formula, case, functional, remark, maximum cross-section σ_max of the 1st of 2 O K-edge absorption peaks [Mb], O K-edge absorption cross section at the 2nd of 2 peaks [Mb]
amorphous InGaZnO4 generated with a cooling rate of 3 K/ps, "O atom (neighbours In at 2.07 Å (which has 6 O), In at 2.10 Å (5 O), In at 2.18 Å (5 O)), pristine structure from quench run 2, 1 eV line broadening, absolute energy scale set by the measured peak of ZnO", LAK with a full core hole on r2SCAN geometries, not checked against measurements; a learned potential made the glass, 1.07, 0.81